Crystal, Symmetry, Case, measured, Theory, Remark, Result
orthorhombic bismuth metasilicate, Cmc21, electrons, -, HSE06 with spin–orbit coupling, -, highest power factor over relaxation time (300 K) 5.3 ×10¹⁰ W/(m K² s); highest power factor over relaxation time (600 K) 13 ×10¹⁰ W/(m K² s); highest power factor over relaxation time (900 K) 19 ×10¹⁰ W/(m K² s)
lithium tellurate (Li2TeO4), P4122, at a temperature of 300 K, -, DFT (r2SCAN), -, lattice thermal conductivity (a) 4.2 W/(m K); lattice thermal conductivity (b) 4.2 W/(m K); lattice thermal conductivity (c) 4.0 W/(m K)
niobium dioxide (NbO2), I41/a, -, -, r²SCAN with spin–orbit coupling, "The undoped crystal's own electrons and holes change the coefficient by 10 μV/K or more up to 10¹⁹ per cm³ at 600 K and up to 10²⁰ at 900 K, and the second set's often at heavier doping and lower temperature too. Those values, of which some even have their sign reversed, hang on the gap, and on giving electrons and holes the same relaxation time. r2SCAN usually makes a gap too narrow. HSE06 gives these bands a gap of 1.27 eV", undoped Seebeck coefficient with scattering by density of states (300 K) -813 μV/K; undoped Seebeck coefficient with scattering by density of states (600 K) -433 μV/K; undoped Seebeck coefficient with scattering by density of states (900 K) -310 μV/K
Li6CoO4, P42/nmc, -, -, r²SCAN+U, -, mean phonon frequency (Li) 453 cm-1; mean phonon frequency (Co) 209 cm-1; mean phonon frequency (O) 393 cm-1
lanthanum gallate (LaGaO3), Imma, -, "LaGaO3 (orthorhombic, Pnma): static permittivity = 25 (at 1 MHz)", DFT (r2SCAN), -, static dielectric constant 28
SrBiS2F, P4/nmm, -, -, r²SCAN and r²SCAN+rVV10, has imaginary modes, electronic permittivity 10.5; refractive index 3.24; birefringence 1.431; reflectance below the gap 0.279; electronic polarisability 20.5 Å³ per formula unit; highest polar longitudinal frequency 389 cm-1
Y3CrO6, R-3, at a temperature of 300 K, -, r²SCAN+U, -, lattice thermal conductivity (a) 14 W/(m K); lattice thermal conductivity (b) 14 W/(m K); lattice thermal conductivity (c) 12 W/(m K)
Ca2ScGaS5, Cmc21, -, -, DFT (r2SCAN), signs depend on the cell's orientation, piezoelectric strain coefficient (d15) 8.0 pC/N; piezoelectric strain coefficient (d24) 1.8 pC/N; piezoelectric strain coefficient (d31) 1.5 pC/N; piezoelectric strain coefficient (d32) -2.1 pC/N; piezoelectric strain coefficient (d33) 7.9 pC/N
YBi2O4I, P4/mmm, at 600 K, -, DFT (r2SCAN), -, frequency below which heat is carried (50%) 70 cm-1; frequency below which heat is carried (90%) 300 cm-1
AgCd2GaSe4, Pm, electrons, -, HSE06 with spin–orbit coupling, -, highest power factor over relaxation time (300 K) 1.6 ×10¹⁰ W/(m K² s); highest power factor over relaxation time (600 K) 3.6 ×10¹⁰ W/(m K² s); highest power factor over relaxation time (900 K) 5.8 ×10¹⁰ W/(m K² s)
Ba2Ni2ClF7, P21/m, at a temperature of 300 K, -, r²SCAN+U, -, frequency below which heat is carried (50%) 43 cm-1; frequency below which heat is carried (90%) 173 cm-1
Ti7SiN8, Fm-3m, -, -, DFT (r2SCAN), -, electron phonon coupling lambda 0.80; three lowest branches share of lambda 22 %; superconducting temperature 12 K; superconducting temperature anisotropic 13 K; superconducting temperature by McMillan's formula 13 K; superconducting temperature by Allen and Dynes formula 14 K
AgIn3P2Se2, P-4m2, holes, -, HSE06 with spin–orbit coupling, -, Seebeck coefficient at 600 K (doping 1e+18 per cm³) 640 μV/K; Seebeck coefficient at 600 K (doping 1e+19 per cm³) 443 μV/K; Seebeck coefficient at 600 K (doping 1e+20 per cm³) 257 μV/K; Seebeck coefficient at 600 K (doping 1e+21 per cm³) 109 μV/K
α-Li3CrF6, -, -, -, r²SCAN+U and HSE06, -, elastic constant (C44) 41.0 GPa; elastic constant (C55) 28.9 GPa; elastic constant (C66) 32.4 GPa
K3Tm(PO4)2, P21/m, at a temperature of 300 K, -, DFT (r2SCAN), -, frequency below which heat is carried (50%) 53 cm-1; frequency below which heat is carried (90%) 188 cm-1
inverse spinel zinc orthostannate, Imma, at a temperature of 600 K, -, DFT (r2SCAN), -, median free path (heat carriers) 56 nm; median speed (heat carriers) 3.3 km/s; median lifetime (heat carriers) 13 ps
V4Al3, I4/mmm, -, -, DFT (r2SCAN), -, resistivity rise at 300 K 0.40 % per K; resistivity at 77 K 1.7 μΩ cm; resistivity of 8nm wire along best of three axes at 300 K 22 μΩ cm; current weighted mean free path at 300 K 7.3 nm; Drude lifetime at 300 K 16 fs; electronic thermal conductivity by Wiedemann Franz at 300 K 37 W/(m K)
Ca2MgAsP, Cmc21, -, -, DFT (r2SCAN), signs depend on the cell's orientation, piezoelectric stress coefficient (e15) 0.07 C/m²; piezoelectric stress coefficient (e24) -0.23 C/m²; piezoelectric stress coefficient (e31) 0.21 C/m²; piezoelectric stress coefficient (e32) -0.32 C/m²; piezoelectric stress coefficient (e33) 0.25 C/m²
hexagonal boron nitride, -, at a temperature of 300 K, -, r²SCAN+rVV10, -, median free path (heat carriers) 74 nm; median speed (heat carriers) 11 km/s; median lifetime (heat carriers) 6.6 ps
Cs2AgBiCl6 double perovskite, Fm-3m, -, -, r²SCAN+rVV10, -, vibrational free energy (50 K) 16 meV/atom; vibrational free energy (100 K) 7 meV/atom; vibrational free energy (200 K) -27 meV/atom; vibrational free energy (298 K) -72 meV/atom; vibrational free energy (600 K) -256 meV/atom; vibrational free energy (1000 K) -559 meV/atom
Ag2MgGeS4, I-4, -, -, DFT (r2SCAN), -, highest phonon frequency 411 cm-1; highest longitudinal phonon frequency at gamma 411 cm-1; mean phonon frequency 200 cm-1; Debye temperature of the mean phonon frequency 383 K; widest phonon gap 22 cm-1; zero point energy 37.2 meV/atom
Rb3TlIn2O6, C2/m, -, -, DFT (r2SCAN), -, isochoric specific heat at 298 K 0.333 J/(g K)
beta-magnesium arsenide, -, -, -, DFT (r2SCAN), -, isochoric specific heat at 298 K 0.518 J/(g K)
full-Heusler Fe2TaAl, -, -, -, DFT (r2SCAN), without LO-TO splitting, highest zone-center phonon frequency 349 cm-1
EuMnSbF, P4/nmm, -, -, DFT (r2SCAN), "may be too low, without LO-TO splitting", highest phonon frequency 269 cm-1
Ba11In6O3, I4/mcm, -, -, DFT (r2SCAN), -, rms displacement along one axis at 0 K (Ba) 0.046 Å; rms displacement along one axis at 0 K (In) 0.047 Å; rms displacement along one axis at 0 K (O) 0.074 Å
GeSb2Se4, R3m, -, -, HSE06 with spin–orbit coupling, -, undoped Seebeck coefficient with scattering by density of states (300 K) -40 μV/K; undoped Seebeck coefficient with scattering by density of states (600 K) -35 μV/K; undoped Seebeck coefficient with scattering by density of states (900 K) -27 μV/K
aluminium tantalate (AlTaO4), C2/m, -, -, hybrid DFT (HSE06), -, electronic permittivity 3.50; refractive index 1.87; birefringence 0.073; reflectance below the gap 0.092; electronic polarisability 7.65 Å³ per formula unit
lithium aluminum nitride (Li3AlN2), Ia-3, electrons, -, HSE06 with spin–orbit coupling, -, Seebeck coefficient at 300 K (doping 1e+18 per cm³) -464 μV/K; Seebeck coefficient at 300 K (doping 1e+19 per cm³) -270 μV/K; Seebeck coefficient at 300 K (doping 1e+20 per cm³) -106 μV/K; Seebeck coefficient at 300 K (doping 1e+21 per cm³) -26 μV/K
ZnIn2SnP4, I-42m, -, -, HSE06 with spin–orbit coupling, -, "undoped conductivity over relaxation time (a, 900 K) 0.00067 ×10¹⁸ per Ω m s; undoped conductivity over relaxation time (c, 900 K) 0.00061 ×10¹⁸ per Ω m s"
K3BaCu7S6, C2/m, holes, -, HSE06 with spin–orbit coupling, -, Seebeck coefficient at 600 K (doping 1e+18 per cm³) 644 μV/K; Seebeck coefficient at 600 K (doping 1e+19 per cm³) 447 μV/K; Seebeck coefficient at 600 K (doping 1e+20 per cm³) 254 μV/K; Seebeck coefficient at 600 K (doping 1e+21 per cm³) 85 μV/K
gadolinium fluorosulfide (GdSF), P4/nmm, at a temperature of 300 K, -, DFT (r2SCAN), -, lattice thermal conductivity within one 100 nm grain (a) 4.0 W/(m K); lattice thermal conductivity within one 100 nm grain (b) 4.0 W/(m K); lattice thermal conductivity within one 100 nm grain (c) 3.0 W/(m K)